Computed values

TiN(100) (clean surface), pentakis(dimethylamido)tantalum adsorbed, 1.16 nm² cell | r2SCAN+rVV10 (remark: crowded by its periodic images) | shortest distance from the molecule's Ta to the surface's N: 2.21 Å | shortest distance from the molecule's N to the surface's Ti: 2.19 Å | elongation of the molecule's most stretched Ta-N bond on adsorption: 17 % | net Bader charge of the adsorbed molecule: -0.59 e